With r2SCAN, we obtain for Nb2C in P-3m1 (biaxially strained by +2% in the (11-20) plane) a (11-20) out-of-plane strain of -1.212 %.

Calculations on SnNiAu in P-62m (biaxially strained by -0.8% in the (11-20) plane) with r2SCAN yield a (11-20) out-of-plane strain of 1.498 %.

With r2SCAN, we obtain for AuNb2C in P63/mmc (biaxially strained by +3% in the (11-20) plane) a (11-20) out-of-plane strain of -2.567 %.

Calculations on MoW4TaN6 in P-6m2 (biaxially strained by -1.5% in the (11-20) plane) with r2SCAN yield a (11-20) out-of-plane strain of 1.068 %.